DFT results

[DFT-PBEsol] monoclinic TaWGe₂Si₂ (C2/m): ΔH_f = -0.3 eV/atom
[WC] Fe5Co4Pt (P4/mmm) (remark: doubtful: it includes the strain energy of another functional's geometry): ΔH_f = -0.1 eV/atom
[MACE-MPA-0 (machine-learned potential)] orthorhombic Sr₂YInSe₅ (Cmc2₁): ΔH_f = -1.6 eV/atom
[DFT-PBE] cubic YB₆ (Pm-3m): ΔH_f = -0.4 eV/atom
[DFT-PBE] orthorhombic FeNbS₄ (Cmmm): ΔH_f = -0.5 eV/atom
[rSCAN] Mg3Zn2Cd3Te8 (Pm) (remark: doubtful: it includes the strain energy of another functional's geometry): ΔH_f = -0.7 eV/atom
[TPSS] orthorhombic ordered In₀.₅Al₀.₅Sb (Pmc2₁) (remark: doubtful: it includes the strain energy of another functional's geometry): ΔH_f = -0.1 eV/atom
[MACE-MPA-0 (machine-learned potential)] trigonal Al₂InGa₃N₃Sb₃ (P31m): ΔH_f = -0.2 eV/atom